Computed values

## WC in P-6m2, WC-type structure, in tension along [2-1-10], other stresses relaxed
r2SCAN results
true tensile stress (at 15% tensile strain): 59.3 GPa
true tensile stress (at 17.5% tensile strain): 63.7 GPa
true tensile stress (at 20% tensile strain): 66.9 GPa
true tensile stress (at 22.5% tensile strain): 68.7 GPa
true tensile stress (at 25% tensile strain): 68.8 GPa
true tensile stress (at 27.5% tensile strain): 68.5 GPa

## GeTe in R3m, polar rhombohedral structure, in tension along [10-10], other stresses relaxed
RPBE results
remark: past the peak, where the crystal may have given way
true tensile stress (at 2.8% tensile strain): 0.85 GPa

## cubic Ta in Im-3m, [111] tensile test at a constant confining pressure of 8 GPa, other stresses relaxed, stress and strain measured from the hydrostatically compressed state
RPBE results
remark: past the first instability in r2SCAN
true tensile stress (at 37.5% tensile strain): 31.5 GPa
true tensile stress (at 40% tensile strain): 30.1 GPa

## cubic CaF<sub>2</sub> in Fm-3m, fluorite lattice, pulled along [100], free to deform laterally and in shear
r2SCAN results
remark: past the first instability in r2SCAN
true tensile stress (at 42.5% tensile strain): 40.4 GPa
true tensile stress (at 45% tensile strain): 40.9 GPa
true tensile stress (at 47.5% tensile strain): 41.2 GPa
true tensile stress (at 50% tensile strain): 41.4 GPa
true tensile stress (at 52.5% tensile strain): 41.4 GPa
true tensile stress (at 55% tensile strain): 41.2 GPa

## SiC in F-43m, in tension along [110], other stresses relaxed
RPBE results
true tensile stress (at 15% tensile strain): 42.7 GPa
true tensile stress (at 17.5% tensile strain): 45.9 GPa
true tensile stress (at 20% tensile strain): 48.1 GPa
true tensile stress (at 22.5% tensile strain): 49.4 GPa
true tensile stress (at 25% tensile strain): 50.2 GPa
true tensile stress (at 27.5% tensile strain): 50.7 GPa

## cubic NiAl in Pm-3m, stretched along [111] with all other stress components relaxed to a constant 2 GPa hydrostatic tension, stress and strain in excess of their hydrostatic values
RPBE results
remark: past the first instability in r2SCAN
true tensile stress (at 27.5% tensile strain): 18.5 GPa
true tensile stress (at 30% tensile strain): 18.2 GPa

## cubic BAs in F-43m, under uniaxial tension along [100], all other stress components relaxed
RPBE results
true tensile stress (at 30% tensile strain): 45.5 GPa
true tensile stress (at 32.5% tensile strain): 45.5 GPa
true tensile stress (at 35% tensile strain): 44.9 GPa
true tensile stress (at 37.5% tensile strain): 43.8 GPa

## cubic GaAs in F-43m, under uniaxial tension along [221], all other stress components relaxed
r2SCAN results
true tensile stress (at 1% tensile strain): 1.29 GPa
true tensile stress (at 2.5% tensile strain): 3.14 GPa
true tensile stress (at 5% tensile strain): 5.93 GPa
true tensile stress (at 7.5% tensile strain): 8.30 GPa
true tensile stress (at 10% tensile strain): 10.2 GPa
true tensile stress (at 12.5% tensile strain): 11.7 GPa